We ran DFT-PBEsol on MnFeAs (P-62m) (at 6 GPa) and found that its density of states within about 0.2 eV of the Fermi level is 0.549 states/eV per atom, its spin polarisation near the Fermi level is -66.93 % and its largest spin moment on one atom is 2.902 μB. When MnFeAs (Cu2Sb type, P4/nmm) at ambient pressure is measured, the ordered moment is 3.6 μB (for Mn, M(II) site, mainly Mn).

When CoTi2Al (#160) is calculated with DFT-PBE (remark: doubtful), the density of states within about 0.2 eV of the Fermi level is 1.009 states/eV per atom.

We ran DFT-PBEsol on PbHgSeTe (#123) (6 GPa) and found that its density of states within about 0.2 eV of the Fermi level is 0.243 states/eV per atom and its mean Fermi velocity is 7.747 10⁵ m/s.

We ran DFT-PBE on TiN (#225) (same cell size and shape as ZrN) and found that its density of states within about 0.2 eV of the Fermi level is 0.607 states/eV per atom, its mean Fermi velocity is 5.280 10⁵ m/s, its shear modulus (Hill average) is 77.85 GPa, its Young's modulus (Hill average) is 178.6 GPa, its elastic constant C11 is 134.9 GPa and its elastic constant C12 is 59.15 GPa. Experiment gives unstrained TiN (cubic, Fm-3m) a shear modulus of 192 GPa and a Young's modulus of 370 GPa.

We ran DFT (LDA) on Ta3Nb3CN2 (#156) ((0001) plane strained biaxially by -1.5%) and found that its density of states within about 0.2 eV of the Fermi level is 0.389 states/eV per atom.

We ran DFT (LDA) on Fe2CoPt5Ni2 (#99) ((100) plane strained biaxially by +1%) and found that its density of states within about 0.2 eV of the Fermi level is 1.136 states/eV per atom, its spin polarisation near the Fermi level is -46.42 % and its largest spin moment on one atom is 2.931 μB.

When CrNbCN (#160) is calculated with DFT-PBE, the density of states within about 0.2 eV of the Fermi level is 0.352 states/eV per atom, the mean Fermi velocity is 3.782 10⁵ m/s, the spin polarisation near the Fermi level is -4.53 % and the largest spin moment on one atom is 1.867 μB.

We ran SCAN on Ag2GaAl3 (#47) (3 GPa) and found that its density of states within about 0.2 eV of the Fermi level is 0.367 states/eV per atom.

We ran DFT (LDA) on TiMoCN (P3m1) (+1% uniaxial strain along [0001]) and found that its density of states within about 0.2 eV of the Fermi level is 0.888 states/eV per atom and its mean Fermi velocity is 2.590 10⁵ m/s.

When IrNiGe2 (#26) is calculated with DFT-r2SCAN, the density of states within about 0.2 eV of the Fermi level is 0.278 states/eV per atom.

We ran DFT-PBE on a sheet of TaSnSe4 and found that its density of states within about 0.2 eV of the Fermi level is 0.419 states/eV per atom.

We ran DFT-PBEsol on HfZrNb2Si4 (#47) (6 GPa) and found that its density of states within about 0.2 eV of the Fermi level is 0.495 states/eV per atom.